DFT results

formula & space group & theory & small-sphere absorption in water over the 400–700 nm range [μm²/μm³] & small-sphere absorption in water over the 700–1350 nm range [μm²/μm³] \\
\hline
monoclinic Y$_{5}$TiP$_{6}$ & #12 & DFT (r2SCAN) & 13 & 5.3 \\
trigonal SrSn$_{2}$ & #164 & DFT (r2SCAN) & 8.6 & 2.5 \\
hexagonal LaPdAu$_{4}$ & #187 & DFT (r2SCAN) & 23 & 5.7 \\
tetragonal FeNi$_{3}$Zn$_{2}$ & #123 & DFT (r2SCAN) & 19 & 3.9 \\
cubic ScZr$_{6}$N$_{8}$ & #225 & DFT (r2SCAN) & 12 & 27 \\
tetragonal Y$_{5}$Ir$_{4}$Au & #123 & DFT (r2SCAN) & 25 & 4.1 \\
monoclinic ordered In$_{0.6}$Ga$_{0.4}$ & #15 & DFT (r2SCAN) & 5.9 & 1.6 \\
monoclinic In$_{5}$Sn$_{2}$Bi$_{5}$ & #12 & r2SCAN+rVV10 & 7.5 & 1.6 \\
MnFe3 & Imm2 & DFT (r2SCAN) & 16 & 6.7 \\
orthorhombic Y$_{2}$ScTe & #38 & r2SCAN+rVV10 & 23 & 5.8 \\
tetragonal Ca$_{2}$Ni$_{4}$AlGe$_{3}$ & #115 & DFT (r2SCAN) & 28 & 5.9 \\
orthorhombic ScTa$_{3}$Ru$_{4}$ & #47 & DFT (r2SCAN) & 8.0 & 5.8 \\